RuSn2 (I4/mcm); r²SCAN+rVV10; density of electronic states g(E) within roughly 0.4 eV on either side of the Fermi level 0.603 states/eV per atom
(110)-oriented half-Heusler BiPdGd surface, slab thickness = 4.7 Å; PBEsol+SOC; surface formation energy 1.03 J/m^2
zincblende zinc oxide, Ni dopant on a Zn site, 1 in every 27 substituted; DFT (r2SCAN) (remark: doubtful: the run may have ended in a false, metastable or unconverged electronic or spin state); ΔE<sub>sub</sub> 2.23 eV
ZnSnSeTe (P6<sub>3</sub>mc, no. 186), two-dimensional (2D) nanosheet, number of layers: 2; r²SCAN-L; calculated E<sub>g</sub> 0.64 eV
AuO (C2/c, no. 15); DFT (r2SCAN); V/N 16.0 Å^3/atom
Ga<sub>6</sub>Pt<sub>4</sub>La (P-6m2, no. 187); SevenNet-0 (machine-learned potential); arithmetic mean of the Voigt and Reuss shear moduli 18.55 GPa; Young's modulus (Voigt–Reuss–Hill average) 52.89 GPa; C<sub>11</sub> 135.4 GPa; C<sub>12</sub> 102.5 GPa; C<sub>13</sub> 112.3 GPa; C<sub>33</sub> 146.9 GPa
(100)-oriented Ag<sub>2</sub>MgSiS<sub>4</sub> surface (I-42m, no. 121), slab thickness = 13.7 Å; DFT-LDA; electron affinity 5.08 eV
VSe<sub>2</sub> (vanadium diselenide), two-dimensional (2D) nanosheet; DFT-LDA (remark: doubtful: the moment doesn't fit the electron count, so bands are partly filled on this k-mesh); highest spin moment of any atom 0.685 μB
(100)-oriented Pt<sub>7</sub>ZrGe<sub>2</sub> surface (I4/mmm, no. 139), slab thickness = 4.0 Å; hybrid DFT (HSE06); WF 4.79 eV
Cs2MgCl4 (I4/mmm); DFT (PBEsol); arithmetic mean of the Voigt and Reuss shear moduli 9.47 GPa; Young's modulus (Voigt–Reuss–Hill average) 24.69 GPa; C<sub>11</sub> 40.48 GPa; C<sub>12</sub> 11.87 GPa; C<sub>13</sub> 11.33 GPa; C<sub>33</sub> 38.18 GPa
(10-10)-oriented Ni<sub>4</sub>Sc<sub>3</sub>Y surface (R-3m, no. 166), slab thickness = 3.8 Å; DFT (PBEsol); density of electronic states g(E) within roughly 0.2 eV on either side of the Fermi level 0.799 states/eV per atom
(010)-oriented InSb<sub>2</sub>Se surface (P-1, no. 2), slab thickness = 7.0 Å; DFT-LDA; IP 4.82 eV
(110)-oriented Pt<sub>4</sub>Rh<sub>4</sub>Mo surface (I4/mmm, no. 139), slab thickness = 11.5 Å; hybrid DFT (HSE06); WF 5.14 eV
CuSO4, neutral O vacancy (2-fold site) in a sheet, 24-atom cell; TM; net magnetic moment of the simulation cell (spin only) 4 μB; highest spin moment of any atom 0.632 μB
In<sub>4</sub>Pd (P4/nbm, no. 125); MACE-MPA-0 (machine-learned potential); V/N 24.4 Å^3/atom
Nb<sub>3</sub>B<sub>2</sub> (P4/mbm, no. 127), Sn dopant on a Nb site (6-fold site), 1 in every 18 substituted; vdW-DF3-opt2; ΔE<sub>sub</sub> 4.01 eV
ADP (H<sub>6</sub>PNO<sub>4</sub>) (I-42d, no. 122), Si dopant on a N site, 1 in every 4 substituted; rSCAN; net magnetic moment of the simulation cell (spin only) 1 μB; highest spin moment of any atom 0.159 μB
Ca<sub>2</sub>NI (P6<sub>3</sub>/mmc, no. 194), neutral vacancy on the I sublattice, 32-atom host supercell; DFT (PBEsol) (remark: doubtful: the moment doesn't fit the electron count, so bands are partly filled on this k-mesh); calculated largest gap near E<sub>F</sub> 1.079 eV; calculated gap between the highest occupied and lowest unoccupied levels 0.000 eV
ilmenite-type MgGeO3 (R-3), (10-11) surface, 8.2 Å film; SCAN (remark: doubtful: it includes the strain energy of another functional's geometry); surface formation energy 1.91 J/m^2
Cr<sub>6</sub>MgP<sub>4</sub> (P-6m2, no. 187), neutral Cr antisite on the P site (9-fold site), pure-element reservoirs, 33-atom supercell; MACE-MPA-0 (machine-learned potential); defect formation enthalpy ΔH<sub>f</sub> 2.28 eV
Sn<sub>5</sub>NiY<sub>3</sub> (P31m, no. 157); r²SCAN+rVV10; density of electronic states g(E) within roughly 0.4 eV on either side of the Fermi level 0.562 states/eV per atom
NbTi<sub>2</sub>Ge<sub>2</sub> (P4/mbm, no. 127), neutral Nb antisite on the Ti site, pure-element reservoirs, 40-atom supercell; DFT (PBEsol); defect formation enthalpy ΔH<sub>f</sub> 0.32 eV
Sn<sub>4</sub>TiS<sub>5</sub>Se<sub>5</sub> (P3m1, no. 156), P dopant on a Se site (site 3 of 5), 1 in every 15 substituted; rVV10; ΔE<sub>sub</sub> 1.57 eV
HgSnBi2 (Fm-3m), (110) surface, 13.5 Å film; DFT-LDA; WF 4.34 eV
Ca7CuPt2O12 (C2); DFT (r2SCAN); highest spin moment of any atom 0.626 μB
(001)-oriented Ag<sub>4</sub>Zr surface (Immm, no. 71), slab thickness = 7.3 Å; HISS; WF 3.23 eV
ordered ZrS<sub>1.5</sub>Se<sub>0.5</sub>, Cl dopant on a S site (site 1 of 3) in a sheet, 1 in every 18 substituted; DFT (r2SCAN); calculated largest gap near E<sub>F</sub> 1.302 eV; calculated gap between the highest occupied and lowest unoccupied levels 0.000 eV
(11-20)-oriented Zr<sub>2</sub>HfS<sub>6</sub> surface (P-3m1, no. 164), slab thickness = 7.0 Å; DFT (PBEsol); electron affinity 4.83 eV
(100)-oriented Ni<sub>2</sub>Zr<sub>2</sub>Sc surface (P4/mbm, no. 127), slab thickness = 14.5 Å; hybrid DFT (HSE06); density of electronic states g(E) within roughly 0.2 eV on either side of the Fermi level 0.626 states/eV per atom
(100)-oriented W<sub>4</sub>Ta surface (I4/m, no. 87), slab thickness = 17.8 Å; DFT (r2SCAN); surface formation energy 3.87 J/m^2
(100)-oriented Fe<sub>2</sub>LaPN surface (Cmcm, no. 63), slab thickness = 7.5 Å; DFT (r2SCAN); WF 3.53 eV
ordered Sc<sub>0.125</sub>In<sub>0.75</sub>Ga<sub>0.125</sub>N (C2/m, no. 12), neutral vacancy on the In sublattice (site 2 of 3), 32-atom host supercell; DFT (r2SCAN); net magnetic moment of the simulation cell (spin only) 3 μB; highest spin moment of any atom 0.433 μB